Computed values

r²SCAN+rVV10 run on trigonal CaCd2Sb2(0001) on top of cubic SrTiO3(100) finished: separation work = 0.862 J m⁻², minimum distance across the interface d_min = 2.28 Å, potential step due to the interface dipole = 2.01 eV
r²SCAN run on Mg-doped Ag at 600 K finished: Gibbs energy of GB segregation = -0.066 eV, solute segregation energy at the strongest trapping site = -0.066 eV, volume misfit of the solute atom = 0.629 Å^3
r²SCAN+rVV10 with HSE06 band edges run on cubic AlP(111)A on an orthorhombic Ag3PSe4(010) substrate finished: VBO (AlP − Ag3PSe4) = -0.198 eV, CBO (AlP − Ag3PSe4) = 0.740 eV
DD-RSH-CAM with spin-orbit coupling run on lanthanum stannate (La2Sn2O7) (P21/c) finished: calculated DD-RSH-CAM minimum direct gap minus fundamental gap = 0.00 eV
r²SCAN+rVV10 with HSE06 band edges run on I4/mmm CaO2(001) on Fd-3m Si(111) finished: VBO (CaO2 − Si) = -0.685 eV, CBO (CaO2 − Si) = 3.31 eV
r²SCAN+rVV10 run on rhombohedral KNdS2(10-14) on top of tetragonal BaTiO3(110), lattice match 2 finished: separation work = 0.785 J m⁻², minimum distance across the interface d_min = 2.34 Å, potential step due to the interface dipole = 0.173 eV
r²SCAN+rVV10 with HSE06 band edges run on hexagonal La(0001) deposited on SiO2(101) (P41212) (remark: this method failed a lab check: a barrier's change between two metals on one substrate) finished: n-type Schottky barrier = 1.90 eV, p-type Schottky barrier = 5.66 eV
r²SCAN+rVV10 with HSE06 band edges run on hexagonal LiPd(10-10) deposited on tetragonal SrMoO4(001) (remark: this method failed a lab check: a barrier's change between two metals on one substrate) finished: n-type Schottky barrier = 0.675 eV, p-type Schottky barrier = 4.51 eV
r²SCAN+rVV10 with HSE06 band edges run on Tl(0001)/corundum-structured Ga2O3(01−12) finished: n-type Schottky barrier = 0.962 eV
r²SCAN+rVV10 with HSE06 band edges run on Tl(0001)/β-gallia-structured Al2O3(100) finished: n-type Schottky barrier = 2.02 eV
r²SCAN run on Rh3Ir2 (P21/m) finished: net magnetization = 0.00 μ_B/atom
r²SCAN+rVV10 run on rhombohedral LiPb(11-20) on top of tetragonal MnIr(110) finished: separation work = 2.58 J m⁻², minimum distance across the interface d_min = 2.67 Å, contact potential difference = -1.03 eV